Calculated properties

[DFT-PBEsol] Na₂BaSnBr₆ (#146) (remark: doubtful): hole mass (harmonic mean over directions) = 2.522 m_e
[OFR2] CaTl₂O₂ (#166): hole mass (harmonic mean over directions) = 0.715 m_e
[DFT-PBEsol] TiGe2O6 (P-31m): hole mass (harmonic mean over directions) = 1.026 m_e, shear modulus (Hill average) = 138.3 GPa, Young's modulus (Hill average) = 346.7 GPa, elastic constant C11 = 431.5 GPa, elastic constant C12 = 170.2 GPa
[DFT-PBEsol] Zn₂Al₃GaO₈ (#166) (remark: doubtful): hole mass (harmonic mean over directions) = 0.850 m_e
[DFT-PBEsol] KGaSiSeS₃ (#1) (remark: doubtful): hole mass (harmonic mean over directions) = 1.662 m_e
[DFT (r2SCAN)] Sr₂Sc₂O₂S₃ (#12): hole mass (harmonic mean over directions) = 0.670 m_e
[MGGAC] SnC₂N₂Se₂ (#2): hole mass (harmonic mean over directions) = 0.690 m_e
[DFT-PBEsol] Mg2Hg2Te3Se (Fmm2): hole mass (harmonic mean over directions) = 0.157 m_e, shear modulus (Hill average) = 13.07 GPa, Young's modulus (Hill average) = 35.43 GPa, highest zone-centre vibration of the computed cell = 270.6 cm⁻¹, energy of mixing from MgHgTe2 and MgHgSe2 in the P-4m2 structure = 4.875 meV/atom, Poisson's ratio (Hill average) = 0.355
[DFT (r2SCAN)] KHCl₂ (#166): hole mass (harmonic mean over directions) = 2.032 m_e
[mBEEF] Cs₂RbI₃ (#164): hole mass (harmonic mean over directions) = 1.558 m_e
[DFT-PBEsol] Cs₂SnH₆ (#164) (remark: doubtful): hole mass (harmonic mean over directions) = 0.979 m_e
[optPBE-vdW] ScNbO₄ (#15) (remark: doubtful): hole mass (harmonic mean over directions) = 2.445 m_e
[BEEF-vdW] MgTl₂S₄ (#166): hole mass (harmonic mean over directions) = 1.763 m_e
[DFT (LDA)] Cs₅RbCl₂Br₄ (#12) (remark: doubtful): hole mass (harmonic mean over directions) = 1.689 m_e
[TASK] In₂Al₃As₄Bi (#160): hole mass (harmonic mean over directions) = 0.193 m_e
[DFT-PBEsol] CsMg2Cd2As3 (P4mm): hole mass (harmonic mean over directions) = 0.332 m_e, shear modulus (Hill average) = 18.10 GPa, Young's modulus (Hill average) = 45.11 GPa, elastic constant C11 = 78.48 GPa, elastic constant C12 = 15.41 GPa